Calculated properties

MgTiPt6 [P4/mmm] was studied in LAK, where its average DOS within approximately ±0.2 eV of the Fermi level equals 0.621 states/eV per atom. Within vdW-DF3-opt2, NbNiSi3 [Cmmm] is found to have an average DOS within approximately ±0.2 eV of the Fermi level of 0.520 states/eV per atom. Within hybrid DFT (HSE06), TaMoSi2C4 [P3m1] (at 4 GPa) is found to have an average DOS within approximately ±0.2 eV of the Fermi level of 0.281 states/eV per atom. Au7Cu [Fmmm] was studied in hybrid DFT (HSE06), where its average DOS within approximately ±0.2 eV of the Fermi level equals 0.234 states/eV per atom. Sc4SnSe3 [Cmmm] (-0.75% biaxial strain in the (010) plane) was studied in DFT (r2SCAN), where its average DOS within approximately ±0.2 eV of the Fermi level equals 0.444 states/eV per atom, its strain energy Es equals 1.550 meV/atom and its average in-plane normal stress (+ tensile, − compressive) equals -1.580 GPa. Ti3RuRh2 [P4/mmm] was studied in MS-B86bl, where its average DOS within approximately ±0.2 eV of the Fermi level equals 0.972 states/eV per atom. Within hybrid DFT (HSE06), Sc4RhNi2Zn [R-3m] is found to have an average DOS within approximately ±0.2 eV of the Fermi level of 0.467 states/eV per atom. Within DFT-PBEsol, NiLi8 [I4/mmm] is found to have an average DOS within approximately ±0.2 eV of the Fermi level of 0.447 states/eV per atom.